| formula | symmetry | theory | result |
|---|---|---|---|
| C4N4S4Cl2 | Pbca | r2SCAN+rVV10 | average Bader charge of C 0.72 e; average Bader charge of N -1.06 e; average Bader charge of S 0.43 e; average Bader charge of Cl -0.17 e |
| InAlSe3 | P61 | r2SCAN+rVV10 | average Bader charge of In 1.20 e; average Bader charge of Al 2.22 e; average Bader charge of Se -1.14 e |
| MnRu6Ga5 | Cmmm | DFT (r2SCAN) | average Bader charge of Mn 0.77 e; average Bader charge of Ru -0.56 e; average Bader charge of Ga 0.52 e |
| Ba7Fe5Ge2O20 | R-3m | r2SCAN+U | average Bader charge of Ba 1.61 e; average Bader charge of Fe 1.91 e; average Bader charge of Ge 2.38 e; average Bader charge of O -1.28 e |
| KCdNpBr6 | P-31c | r2SCAN+U | average Bader charge of K 0.87 e; average Bader charge of Cd 1.11 e; average Bader charge of Np 2.01 e; average Bader charge of Br -0.67 e |
| U6Ni | I4/mcm | DFT (r2SCAN) | average Bader charge of U 0.15 e; average Bader charge of Ni -0.88 e |
| PtAu4Zn5 | P4/mmm | DFT (r2SCAN) | average Bader charge of Pt -0.76 e; average Bader charge of Au -0.60 e; average Bader charge of Zn 0.63 e |
| LaMg3Pd2 | P6/mmm | DFT (r2SCAN) | average Bader charge of La 1.38 e; average Bader charge of Mg 1.31 e; average Bader charge of Pd -2.65 e |
| Ta3Ru2Rh | P4/mmm | DFT (r2SCAN) | average Bader charge of Ta 1.17 e; average Bader charge of Ru -1.19 e; average Bader charge of Rh -1.13 e |
| Pd2Ag3 | P4/mmm | DFT (r2SCAN) | average Bader charge of Pd -0.14 e; average Bader charge of Ag 0.09 e |
| La4Cu2N | I4/mmm | DFT (r2SCAN) | average Bader charge of La 1.24 e; average Bader charge of Cu -1.58 e; average Bader charge of N -1.81 e |
| Cu3Nb2O8 | P-1 | r2SCAN+U | average Bader charge of Cu 1.28 e; average Bader charge of Nb 2.77 e; average Bader charge of O -1.17 e |
| ordered Sr3.5Ca0.5IrO6 | R32 | DFT (r2SCAN) | average Bader charge of Sr 1.57 e; average Bader charge of Ca 1.51 e; average Bader charge of Ir 1.57 e; average Bader charge of O -1.31 e |
| SrNiBN | P4/nmm | DFT (r2SCAN) | average Bader charge of Sr 1.47 e; average Bader charge of Ni -0.11 e; average Bader charge of B 0.70 e; average Bader charge of N -2.05 e |
| SrHAt | P4/nmm | r2SCAN+rVV10 | average Bader charge of Sr 1.50 e; average Bader charge of H -0.76 e; average Bader charge of At -0.75 e |
| C24H20I2N4O10 | P-1 | r2SCAN+rVV10 | average Bader charge of C 0.26 e; average Bader charge of H 0.24 e; average Bader charge of O -0.94 e; average Bader charge of N -0.49 e; average Bader charge of I 0.17 e |